{"compound": "PbHgSe2", "system": "sheet, +0.75% biaxial strain in its plane", "method": "DFT-r2SCAN", "average nearest-neighbour interatomic distance [angstrom]": 2.717, "thickness d from the bottommost to the topmost atom [angstrom]": 5.117, "smallest first-neighbour distance of mercury [angstrom]": 2.584, "distance from Hg to its farthest first-shell neighbor [angstrom]": 2.584}
{"compound": "ZnIn2O4", "space_group": "Pnma", "system": "+2.4% uniaxial strain along [100], other dimensions held", "method": "DFT-PBEsol", "average nearest-neighbour interatomic distance [angstrom]": 2.016, "smallest first-neighbour distance of oxygen [angstrom]": 1.857, "distance from O to its farthest first-shell neighbor [angstrom]": 2.260}
{"compound": "ZrTi2GeO8", "space_group": "#8", "system": "under +3% shear between [100] and [010]", "method": "DFT (LDA)", "average nearest-neighbour interatomic distance [angstrom]": 1.904, "smallest first-neighbour distance of oxygen [angstrom]": 1.837, "distance from O to its farthest first-shell neighbor [angstrom]": 2.134}
{"compound": "Ruddlesden-Popper Sr2ZrO4", "system": "(001) plane strained biaxially by +2.4%, remaining dimensions unchanged", "method": "DFT-r2SCAN", "average nearest-neighbour interatomic distance [angstrom]": 2.196, "smallest first-neighbour distance of zirconium [angstrom]": 2.104, "distance from Zr to its farthest first-shell neighbor [angstrom]": 2.111}
{"compound": "YSi2NbO8", "space_group": "#82", "system": "(001) plane strained biaxially by -3.6%, remaining dimensions unchanged", "method": "DFT-PBE", "average nearest-neighbour interatomic distance [angstrom]": 1.719, "smallest first-neighbour distance of oxygen [angstrom]": 1.643, "distance from O to its farthest first-shell neighbor [angstrom]": 1.650}
{"compound": "NiSi2", "space_group": "Fm-3m", "system": "-3% uniaxial strain along [001], other dimensions held", "method": "DFT-PBEsol", "average nearest-neighbour interatomic distance [angstrom]": 2.310, "smallest first-neighbour distance of silicon [angstrom]": 2.310, "distance from Si to its farthest first-shell neighbor [angstrom]": 2.310}
{"compound": "ordered Cd0.2Zn0.8S", "space_group": "#119", "system": "in the CdZn4Se5 lattice", "method": "DFT-PBEsol", "average nearest-neighbour interatomic distance [angstrom]": 2.464, "average distance from the S site to its 4 nearest neighbors [angstrom]": 2.482}
{"compound": "Ge3Sc2Se3Te3", "space_group": "#12", "system": "+1.6% strain along [001], no Poisson relaxation", "method": "DFT-PBE", "average nearest-neighbour interatomic distance [angstrom]": 2.798, "smallest first-neighbour distance of scandium [angstrom]": 2.738, "distance from Sc to its farthest first-shell neighbor [angstrom]": 3.073}